Calculated properties

Crystal & System & Theory & Remark & Result \\
\hline
the reaction cyclo[C(CHCH3)CCHCHCH]* → cyclo[C(CCH3)CCHCHCH]* + H* on Si-terminated NiSi2(111) & - & r2SCAN+rVV10//rev-vdW-DF2 & the same calculation in rev-vdW-DF2 missed its lab check & activation energy from the adsorbed reactant 1.33 eV \\
elementary step Ir(acac)2* → Ir(CH$_{3}$C(O)CC(CH$_{3}$)O)(acac)* + H* over Ir(211) & acac: acetylacetonate & optB88-vdW//rev-vdW-DF2 & the same calculation in rev-vdW-DF2 missed its lab check & activation energy from the adsorbed reactant 0.82 eV \\
reaction Rh(C2H4)2(Cp)* → Rh(C2H4)(Cp)* + C2H4* on Rh(111) precovered with 1.3 (Cp) per nm² & 1.57 nm² cell & r2SCAN+rVV10//rev-vdW-DF2 & the same calculation in rev-vdW-DF2 missed its lab check on clean surfaces' barriers; the slab's lower magnetic state isn't used & activation energy from the adsorbed reactant 1.19 eV; ΔE$_{TS}$ relative to the clean surface (gas-phase reference for both) -0.06 eV \\
cyclo[C(CHC)CHCHCHCHCH]* → cyclo[C(CHC)CHCCHCHCH]* + H* on Ru(10-11) & - & rev-vdW-DF2 & this method missed its lab check & activation energy from the adsorbed reactant 0.83 eV \\
CH$_{3}$CH* → CH$_{3}$C* + H* on the Al-terminated Al$_{3}$Ti(110) surface & - & rev-vdW-DF2 & this method missed its lab check & activation energy from the adsorbed reactant 0.48 eV \\
ALD surface step Cu(CH$_{3}$C(O)CHC(CH$_{2}$)O)* → Cu* + CH$_{3}$C(O)CHC(CH$_{2}$)O* on the Al-terminated θ-CuAl$_{2}$(001) slab & - & optB88-vdW//rev-vdW-DF2 & the same calculation in rev-vdW-DF2 missed its lab check & activation energy from the adsorbed reactant 0.20 eV \\
scission of a ring bond in cyclo[CCCCCH(O)CH]*, yielding CCHCH(O)CCC*, on Mo(110) & - & optB88-vdW//rev-vdW-DF2 & the same calculation in rev-vdW-DF2 missed its lab check & activation energy from the adsorbed reactant 0.45 eV \\
CFO(ads) → CF(ads) + O(ads) on the Co(0001) surface & - & r2SCAN+rVV10//rev-vdW-DF2 & the same calculation in rev-vdW-DF2 missed its lab check & activation energy from the adsorbed reactant 0.87 eV \\
the reaction C6H6* → CHCHCHCHCHCH* on Ni(111) & - & r2SCAN+rVV10//rev-vdW-DF2 & the same calculation in rev-vdW-DF2 missed its lab check & activation energy from the adsorbed reactant 1.09 eV; transition-state energy referenced to the vapour-phase reactant -0.79 eV \\
CH$_{2}$OH* → CHOH* + H* on the Si-terminated TaSi$_{2}$(10-12) surface & - & r2SCAN+rVV10//rev-vdW-DF2 & the same calculation in rev-vdW-DF2 missed its lab check & activation energy from the adsorbed reactant 1.28 eV \\
reaction SiCl2OC(CH3)(CHC(CH3)(O))* → SiClOC(CH3)(CHC(CH3)(O))* + Cl* on Ni/Si-terminated NiSi(010) (axes b < a < c) & - & r2SCAN+rVV10//rev-vdW-DF2 & the same calculation in rev-vdW-DF2 missed its lab check; the top lies below the separated reactants or products & activation energy from the adsorbed reactant -0.01 eV \\
elementary step Al(C$_{2}$H$_{5}$)$_{2}$F* → Al(C$_{2}$H$_{5}$)$_{2}$* + F* at the Al/Rh-terminated (110) surface of RhAl & - & optB88-vdW//rev-vdW-DF2 & the same calculation in rev-vdW-DF2 missed its lab check; the top lies below the separated reactants or products & activation energy from the adsorbed reactant 0.77 eV; transition-state energy referenced to the vapour-phase reactant -1.13 eV \\
the reaction SiCl2F2* → SiClF2* + Cl* on Si-terminated C54-TiSi2(111) & - & RPBE//rev-vdW-DF2 & the reactant is unbound in this method, so this means little & activation energy from the adsorbed reactant 0.87 eV \\
COH(ads) → CO(ads) + H(ads) on the W(110) surface & - & optB88-vdW//rev-vdW-DF2 & the same calculation in rev-vdW-DF2 missed its lab check & activation energy from the adsorbed reactant 1.03 eV \\
SiHCH$_{2}$CHCH$_{2}$* → CH$_{2}$CHCH$_{2}$* + SiH* reaction on silicon-terminated PtSi(011) (axes b < a < c) & - & RPBE//rev-vdW-DF2 & the saddle has no imaginary mode on a rigid slab & activation energy from the adsorbed reactant 0.50 eV \\
the reaction CH2CHCCH* → CH2CHCC* + H* on Cu(111) & - & optB88-vdW//rev-vdW-DF2 & the same calculation in rev-vdW-DF2 missed its lab check & activation energy from the adsorbed reactant 1.50 eV; transition-state energy referenced to the vapour-phase reactant 0.17 eV \\
reaction Ta((CH3)3CN)(N(CH3)2)(NH2)* → Ta((CH3)3CN)(N(CH3)2)(NH)* + H* on N-terminated ε-TaN(10-11) & - & r2SCAN+rVV10//rev-vdW-DF2 & the same calculation in rev-vdW-DF2 missed its lab check & activation energy from the adsorbed reactant 0.97 eV \\
reaction acac* → CH3C(O)CC(CH3)O* + H* on Al-terminated RuAl(100) & acac: acetylacetonate & optB88-vdW//rev-vdW-DF2 & the same calculation in rev-vdW-DF2 missed its lab check & activation energy from the adsorbed reactant 1.06 eV \\
the reaction SiHCH3* → SiCH3* + H* on Si-terminated NbSi2(10-12) & - & optB88-vdW//rev-vdW-DF2 & the same calculation in rev-vdW-DF2 missed its lab check & activation energy from the adsorbed reactant 0.06 eV \\
the reaction cyclo[CH(SiH2)CHCHCHCH]* → (Cp)* + SiH2* on Ru/Si-terminated CsCl-type RuSi(110) & - & rev-vdW-DF2 & this method missed its lab check & activation energy from the adsorbed reactant 0.85 eV \\
the reaction SiHCH3* → SiCH3* + H* on Si-terminated MnP-type RhSi(011) (axes b < a < c) & - & RPBE//rev-vdW-DF2 & - & activation energy from the adsorbed reactant 0.31 eV \\
(CH$_{3}$)$_{3}$CNH$_{2}$(a) → CH$_{3}$C(CH$_{3}$)CH$_{3}$(a) + NH$_{2}$(a), TiN(100), N/Ti termination & - & rev-vdW-DF2 & this method missed its lab check & activation energy from the adsorbed reactant 1.78 eV; transition-state energy referenced to the vapour-phase reactant 0.71 eV \\
elementary step CH$_{3}$NH* → CH$_{3}$N* + H* at the Al/Co-terminated (110) surface of CoAl & - & RPBE//rev-vdW-DF2 & - & activation energy from the adsorbed reactant 0.54 eV \\